DFT results

PtAs2 (Pa-3)
functional: DFT (PBEsol)
net moment: 0.00 μB/atom

IrPt6ZnSi4 (P-43m)
functional: OFR2
net moment: 0.00 μB/atom

CsHf12In3Bi3 (R-3m)
functional: r2SCAN+rVV10
net moment: 0.00 μB/atom

Ta6Au2C3 (P-3m1)
functional: r2SCAN meta-GGA
net moment: 0.00 μB/atom

Nb2Se3 (P21/m)
functional: r2SCAN meta-GGA
net moment: 0.00 μB/atom

ZrGa3 (Pm-3m)
functional: r2SCAN meta-GGA
net moment: 0.00 μB/atom

IrSbO3 (R-3)
functional: r2SCAN+rVV10
net moment: 0.00 μB/atom

La8GaTa6TcO32 (P1)
functional: r2SCANh
net moment: 0.00 μB/atom

Ni3In2Sb (Cmcm)
functional: r2SCAN meta-GGA
net moment: 0.00 μB/atom

Ga2SiSe (I-42d)
functional: HSE06 hybrid DFT
net moment: 0.00 μB/atom

Ga2Ge2O7 (P2/m)
functional: r2SCAN meta-GGA
net moment: 0.00 μB/atom

TaNb2AuC2S (R3m)
functional: DFT (PBEsol)
net moment: 0.00 μB/atom

BaTiN2 (P21/c)
functional: r2SCAN+rVV10
net moment: 0.00 μB/atom

MgZrAs2 (I41/amd)
functional: r2SCAN meta-GGA
net moment: 0.00 μB/atom

VMoAs22Te12Se24 (P1)
functional: r2SCAN+rVV10
remark: the magnetic order is undecided
net moment: 0.08 μB/atom

YAuO2 (P63/mmc)
functional: r2SCAN meta-GGA
net moment: 0.00 μB/atom

Hf2Cr2C3 (C2/m)
functional: r2SCAN meta-GGA
net moment: 0.00 μB/atom

OsGa2 (Fddd)
functional: r2SCAN meta-GGA
net moment: 0.00 μB/atom

K6Au2HgO2 (Fd-3m)
functional: r2SCAN+rVV10
net moment: 0.00 μB/atom

Sr6MgPt7F42 (R-3)
functional: r2SCAN0
net moment: 0.00 μB/atom

Ru3Pt2 (P63/mmc)
functional: r2SCAN meta-GGA
net moment: 0.00 μB/atom

SrAg2GeS4 (Ama2)
functional: HSE06+D3
net moment: 0.00 μB/atom

Cd14SnSe16 (Cmm2)
functional: r2SCAN+rVV10
net moment: 0.00 μB/atom

Ta2W6CoAl (Cmmm)
functional: r2SCAN meta-GGA
net moment: 0.00 μB/atom